DFT results

tetragonal Ti4Mo3Al9 (P4/mmm, No. 123), V_Mo (q = 0) center (site 2 of 2), supercell of 32 atoms
functional: PBEsol
density of states within about 0.4 eV of the Fermi level: 0.665 states/eV per atom

monoclinic La6Sb3As2Te (C2/m, No. 12)
functional: HISS
density of states within about 0.4 eV of the Fermi level: 0.196 states/eV per atom

Hf2Zr2TaS10 (P-3m1), neutral Zr vacancy, 45-atom cell
functional: HSEsol
density of states within about 0.4 eV of the Fermi level: 0.297 states/eV per atom

Sc4IrZn3 (P4/mmm), neutral Zn vacancy (site 1 of 3), 32-atom cell
functional: HSE12
density of states within about 0.4 eV of the Fermi level: 0.429 states/eV per atom

tetragonal Ca2Ir3ZnGa4 (P-4m2, No. 115), C_i (q = 0) center, supercell of 30 atoms
functional: PBEsol
density of states within about 0.4 eV of the Fermi level: 0.452 states/eV per atom

trigonal Mg2Y3Al (P-3m1, No. 164)
functional: TM
density of states within about 0.4 eV of the Fermi level: 0.847 states/eV per atom

tetragonal TaVSi2As2 (P4mm, No. 99), As_Si (q = 0) center, supercell of 24 atoms
functional: PBEsol
density of states within about 0.4 eV of the Fermi level: 0.316 states/eV per atom

Y3Co2Al9 (Immm)
functional: r2SCAN
density of states within about 0.4 eV of the Fermi level: 0.390 states/eV per atom

L10 AuCu (P4/mmm, No. 123), Lu_Au center, 1 out of 16
functional: r2SCAN
density of states within about 0.4 eV of the Fermi level: 0.294 states/eV per atom

rhombohedral Y8As3Te4Se (R-3m, No. 166), Y_i (q = 0) center, supercell of 32 atoms
functional: r2SCAN
density of states within about 0.4 eV of the Fermi level: 0.457 states/eV per atom

orthorhombic YNi3Zn2 (Cmmm, No. 65), Y_i (q = 0) center, supercell of 36 atoms
functional: r2SCAN
density of states within about 0.4 eV of the Fermi level: 0.615 states/eV per atom

orthorhombic CaCuO2 (Cmcm, No. 63)
functional: r²SCAN+D3(BJ)
density of states within about 0.4 eV of the Fermi level: 0.172 states/eV per atom

monoclinic Pt4S4Se3Te (Pm, No. 6), V_S (q = 0) center (site 3 of 4), supercell of 24 atoms
functional: r²SCAN+D3(BJ)
density of states within about 0.4 eV of the Fermi level: 0.268 states/eV per atom

Hf6CuGa2 (P-62m), neutral Ga vacancy, 27-atom cell
functional: HSE06
density of states within about 0.4 eV of the Fermi level: 0.643 states/eV per atom

Heusler Co2MnGa (Fm-3m), Ni substituting for Mn, 1 in 8
functional: WC
density of states within about 0.4 eV of the Fermi level: 0.702 states/eV per atom
spin polarisation near the Fermi level: 44.84 %
net spin moment of the cell: 31.28 μB
largest spin moment on one atom: 2.620 μB

MoP2 (Cmc21), Cr substituting for Mo, 1 in 12
functional: SOGGA
density of states within about 0.4 eV of the Fermi level: 0.185 states/eV per atom

rhombohedral Y2Ir3Ga (R-3m, No. 166), Ga_Ir (q = 0) center, supercell of 24 atoms
functional: LDA
remark: doubtful: the average over energy may be far from the value at the Fermi level itself, and can even change the other way
density of states within about 0.4 eV of the Fermi level: 0.566 states/eV per atom

tetragonal BaRu2BP (I4mm, No. 107), B_i (q = 0) center, supercell of 25 atoms
functional: r2SCAN
density of states within about 0.4 eV of the Fermi level: 0.461 states/eV per atom

rhombohedral ScV2AlO6 (R3, No. 146), Ge_Al center, 1 out of 4
functional: HISS
density of states within about 0.4 eV of the Fermi level: 0.000 states/eV per atom
net spin moment of the cell: 17 μB
largest spin moment on one atom: 2.336 μB

orthorhombic TiNb2Ge6 (C222, No. 21), V_Ge (q = 0) center (next to 5 Ge, 4 Nb and 1 Ti), supercell of 36 atoms
functional: LDA
density of states within about 0.4 eV of the Fermi level: 0.408 states/eV per atom

hexagonal WMo2VS8 (P-6m2, No. 187)
functional: r²SCAN+D3(BJ)
density of states within about 0.4 eV of the Fermi level: 0.103 states/eV per atom
spin polarisation near the Fermi level: -49.70 %
largest spin moment on one atom: 0.950 μB

trigonal Fr2RuF6 (P-3m1, No. 164), Ru_i (q = 0) center, supercell of 27 atoms
functional: PBEsol
density of states within about 0.4 eV of the Fermi level: 0.432 states/eV per atom
spin polarisation near the Fermi level: -68.65 %
net spin moment of the cell: 4 μB
largest spin moment on one atom: 1.099 μB

orthorhombic Y4PtAl3 (Pmm2, No. 25), V_Pt (q = 0) center, supercell of 32 atoms
functional: r²SCAN+D3(BJ)-ATM+SOC
density of states within about 0.4 eV of the Fermi level: 0.803 states/eV per atom

rock-salt indium phosphide (Fm-3m, No. 225), Ca_In center, 1 out of 16
functional: HSE12
density of states within about 0.4 eV of the Fermi level: 0.385 states/eV per atom

trigonal HfZrAsP (P-3m1, No. 164)
functional: r²SCAN+SOC
density of states within about 0.4 eV of the Fermi level: 0.263 states/eV per atom

tetragonal W2Ir3Zn (P4/mmm, No. 123), N_i (q = 0) center, supercell of 24 atoms
functional: r²SCAN+SOC
density of states within about 0.4 eV of the Fermi level: 0.449 states/eV per atom

orthorhombic HfZr3Ti4Ge4 (Amm2, No. 38)
functional: r2SCAN
density of states within about 0.4 eV of the Fermi level: 0.903 states/eV per atom
energy of mixing from HfTiGe and ZrTiGe in the I4/mmm structure: 0.882 meV/atom

MoWS3 (Pm)
functional: LAK
density of states within about 0.4 eV of the Fermi level: 0.344 states/eV per atom

Mn2FeGa (P4/mmm), neutral Mn vacancy, 32-atom cell
functional: PBEsol
density of states within about 0.4 eV of the Fermi level: 0.926 states/eV per atom
spin polarisation near the Fermi level: 14.81 %
net spin moment of the cell: 43.8 μB
largest spin moment on one atom: 2.082 μB

monoclinic HfZr2TiTe8 (P2/m, No. 10)
functional: r²SCAN+SOC
density of states within about 0.4 eV of the Fermi level: 0.320 states/eV per atom

NbRh4Al5 (P4/mmm), Ta substituting for Nb, 1 in 4
functional: PBEsol
density of states within about 0.4 eV of the Fermi level: 0.349 states/eV per atom

tetragonal ScHf2Si2 (P4/mbm, No. 127), Sn_Si center, 1 out of 12
functional: N12-SX
density of states within about 0.4 eV of the Fermi level: 0.569 states/eV per atom